Computed values

formula & symmetry & case & functional & remark & result \\
\hline
GeSc$_2$TeS$_3$ & #44 & biaxial ε$_∥$ = +2.4%, (001) plane & DFT-LDA & - & energy difference ΔE with respect to the unstrained lattice 11.32 meV/atom; average of the two in-plane principal stresses (tension taken as positive) 3.638 GPa \\
HgInAlTe$_4$ & #82 & uniaxial [110] strain of +1.2% & DFT (PBEsol) & - & energy difference ΔE with respect to the unstrained lattice 0.575 meV/atom; uniaxial stress (tension positive) 0.520 GPa \\
wurtzite GaN & - & uniaxial [0001] strain of +2% & DFT (PBE) & - & energy difference ΔE with respect to the unstrained lattice 4.767 meV/atom; uniaxial stress (tension positive) 6.342 GPa \\
19H-SiC & #156 & biaxial ε$_∥$ = +1.5%, (0001) plane & PET-MAD-S 1.6+D3(BJ) (machine-learned potential) & - & energy difference ΔE with respect to the unstrained lattice 7.810 meV/atom; average of the two in-plane principal stresses (tension taken as positive) 7.932 GPa \\
WSe$_2$ & - & sheet, biaxially strained in plane by +2% & Stillinger-Weber (force field) & - & energy difference ΔE with respect to the unstrained lattice 11.64 meV/atom; average in-plane stress (tensile positive) 2.873 N/m \\
NbPBr & #187 & biaxial ε$_∥$ = +1.5%, (0001) plane & PBE+D3(BJ) & - & energy difference ΔE with respect to the unstrained lattice 2.362 meV/atom; average of the two in-plane principal stresses (tension taken as positive) 1.492 GPa \\
Mg3ZnO4 & Imm2 & -1% uniaxial strain along [100] & rigid-ion Morse (force field) & - & energy difference ΔE with respect to the unstrained lattice 0.182 meV/atom; uniaxial stress (tension positive) -0.542 GPa \\
ZrSe$_2$ & - & sheet, uniaxial ΔL/L$_0$ = +1.5% along the in-plane direction orthogonal to a shortest lattice vector & PET-MAD-S 1.6+D3(BJ) (machine-learned potential) & - & energy difference ΔE with respect to the unstrained lattice 1.968 meV/atom; uniaxial stress as force per unit width (positive for tension) 0.997 N/m \\
LaYS3 & P3m1 & +3.6% uniaxial strain along [0001] & PET-OMAD-S (machine-learned potential) & - & energy difference ΔE with respect to the unstrained lattice 4.246 meV/atom; uniaxial stress (tension positive) 1.479 GPa \\
Co$_2$NiCu$_2$Al$_5$ & #99 & +1.5% (001) biaxial strain, out-of-plane dimension fixed & SevenNet-l3i5 (machine-learned potential) & - & energy difference ΔE with respect to the unstrained lattice 5.692 meV/atom; average of the two in-plane principal stresses (tension taken as positive) 4.667 GPa \\
AuAgPb$_3$ & #5 & uniaxial ε_[001] = -4.5%, ε$_⊥$ = 0 & DFT (PBEsol) & doubtful & energy difference ΔE with respect to the unstrained lattice 12.52 meV/atom \\
K$_2$PtH$_6$ & #225 & biaxial ε$_∥$ = -1.2%, (110) plane & DFT (PBE) & - & energy difference ΔE with respect to the unstrained lattice 0.932 meV/atom; average of the two in-plane principal stresses (tension taken as positive) -0.397 GPa \\
Mo$_4$SSe$_6$Te & #6 & uniaxial [010] strain of +1.5% & PBE+D3(BJ) & - & energy difference ΔE with respect to the unstrained lattice 2.205 meV/atom; uniaxial stress (tension positive) 2.413 GPa \\
TeSe & #154 & +1.6% (0001) biaxial strain, out-of-plane dimension fixed & PET-OMat-S+D3(BJ) (machine-learned potential) & - & energy difference ΔE with respect to the unstrained lattice 2.621 meV/atom; average of the two in-plane principal stresses (tension taken as positive) 0.908 GPa \\
ordered Ge$_{0.5}$Si$_{0.5}$C & #160 & +1% (11$\bar{2}$0) biaxial strain, out-of-plane dimension fixed & GFN1-xTB (tight binding) & - & energy difference ΔE with respect to the unstrained lattice 3.317 meV/atom; average of the two in-plane principal stresses (tension taken as positive) 4.405 GPa \\
MoO$_3$ & - & sheet, biaxially strained in plane by -0.8% & DFT (PBE) & - & energy difference ΔE with respect to the unstrained lattice 1.203 meV/atom; average in-plane stress (tensile positive) -1.114 N/m \\